Simulation summary

Task: estimate the r²SCAN+U result for tetragonal MgCoO₂ (P4/m).
Answer: largest atomic moment 2.60 μB, magnetisation 0.00 T and lead of parallel spins over the best other order -57 meV per magnetic atom

Q: What does r²SCAN+U give for orthorhombic CsNiO₂F (Cmcm)?
A: The bulk modulus is 33 GPa.

Q: What does HSE06+D3 give for trigonal LuGeSe₃ (P3̄1c)?
A: The theoretical least direct gap is 2.04 eV, the theoretical band gap with spin-orbit coupling is 1.90 eV, the density is 6.42 g/cm³ and the energy above competing phases is 13 meV/atom.

Q: What does r²SCAN+rVV10 give for orthorhombic Li₄GeSe₄ (Pnma)?
A: The net magnetic moment is 0.00 μB per atom.

Q: What does the study of a defect (r²SCAN, against HSE06's band edges) give for antimony substituting for tellurium in tetragonal SrAl₂Te₄ (I422)?
A: The defect's formation energy in mid-gap, under the growth that favours it is 1.20 eV.

Task: estimate the r2SCAN result for trigonal Hf₄Ta₃Sn₂C₆ (P3̄m1).
Answer: density 12.48 g/cm³, energy above competing phases 45 meV/atom, cohesive energy 7.55 eV/atom and states at Fermi level 0.23 per eV per atom

Q: What does a hydrogen-like model (on r²SCAN+rVV10's band mass) give for interstitial H in Hf5Sn7O24 (P2) (remark: a hydrogen-like estimate)?
A: The defect's deepest level by DD-RSH-CAM, from the nearer band edge is 0.03 eV and the interstitial hydrogen's donor level below the conduction-band bottom, by DD-RSH-CAM is 0.03 eV.

Q: What does HSE06 give for monoclinic Si₅O₉Te (P2₁)?
A: The theoretical band gap is 4.22 eV.